Calculated properties

## RhTeI (space group R3m)
HSE06+D3 results
atomic volume: 25.8 Å3/atom

## Au₃NbTe₄ (space group P4̄3m), temperature: 300, mass of: Nb, mass: 180.9
Boltzmann equation in r²SCAN+rVV10, with Nb's mass set to 180.9 results
orientation-averaged phonon thermal conductivity at 300 K from the Boltzmann transport equation using r²SCAN and a modified mass for one element: 2.47 W m-1 K-1
phonon thermal conductivity κph in the highest-κ direction at 300 K, from the Boltzmann equation with r2SCAN and a modified mass for one element: 2.47 W m-1 K-1
κ_lat along the lowest-conductivity axis (T = 300 K, BTE, r²SCAN, mass of one atomic species changed): 2.47 W m-1 K-1
r2SCAN-BTE phonon thermal conductivity anisotropy factor (highest/lowest direction) at 300 K after changing the atomic mass of one element: 1.00
orientationally averaged lattice thermal conductivity κl at 300 K with monoisotopic elements and mass substitution on one species (Peierls–Boltzmann equation, r2SCAN): 2.47 W m-1 K-1
average phonon linewidth-to-frequency ratio at 300 K from the r2SCAN Boltzmann transport equation with the mass of one element modified: 1.99 %

## Ag₄Cd₃Zn (space group P4/mmm)
r2SCAN results
root-mean-square Fermi speed ⟨v_F²⟩^(1/2): 14.23 10⁵ m/s
ωp,a: 8.70 eV
ħω_p,b: 8.70 eV
plasma energy along the c direction: 8.25 eV

## Cd2ZnO3 (space group Imm2)
r²SCAN+rVV10 results
incompressibility: 123 GPa

## Nb₂B (space group I4/m)
r2SCAN results
incompressibility: 224 GPa

## RbBa3O2 (space group Cmcm), (100) surface
r2SCAN results
work function: 2.24 eV

## SbSe (space group R-3m)
rev-vdW-DF2 results
calculated band gap: 0.00 eV

## Ca₂Ti₃O₈ (space group R3̄m)
PBE0 results
enthalpy of formation: -3.25 eV/atom

## L12 AgAu₃
r2SCAN results
signed spin polarisation of the current (majority +, minority −): 0.00 %
smallest unscreened plasma frequency for any polarisation direction: 8.53 eV
highest Drude plasma frequency along any direction: 8.53 eV
resistivity–mean free path product: 9.6 10⁻¹⁶ Ω m²
ρ0λ along the optimal transport axis: 9.6 10⁻¹⁶ Ω m²
ρλ along the worst axis: 9.6 10⁻¹⁶ Ω m²

## KBa₂GaO₄ (space group Pnma)
r2SCAN results
net spin moment: 0.00 μ_B/atom

## Ir4ZnGa2Ge3 (space group P21212)
r2SCAN results
mass density: 12.86 g/cm³
E_compound − E_competing phases: 27 meV/atom
crystal binding energy relative to isolated atoms: 5.10 eV/atom
density of states at the Fermi energy: 0.05 per eV per atom

## DyCu₂BS₄ (space group P3₁21)
r2SCAN results
incompressibility: 92 GPa

## 2H-tungsten ditelluride (space group P6₃/mmc)
HSE06 results
calculated Eg (direct): 1.47 eV
mass density: 8.93 g/cm³
observed: WTe2 (orthorhombic, Pmn21): density 9.43 g/cm³ (298 K)

## GaSiTe (space group R3̄m)
r²SCAN+rVV10 results
enthalpy of formation: -0.25 eV/atom

## Cs₂Bi₂V₂MoO₁₂(010) slab (space group Cc)
r2SCAN results
surface formation energy: 0.28 J/m²

## Sc₂Al₄WO₁₂ (space group R3̄), temperature: 300
Boltzmann equation in the hybrid HSE06 results
mean phonon thermal conductivity at 300 K from Boltzmann transport with the HSE06 hybrid functional: 10.56 W m-1 K-1
lowest directional lattice thermal conductivity at 300 K from the Boltzmann transport equation with HSE06: 10.47 W m-1 K-1
κL anisotropy (max/min) at 300 K from the HSE06 phonon BTE: 1.03
average phonon linewidth as a percentage of frequency at 300 K from a BTE calculation at the HSE06 level: 1.25 %
fractional contribution of the wave-like channel to κph at T = 300 K (BTE, HSE06 force constants): 6.08 %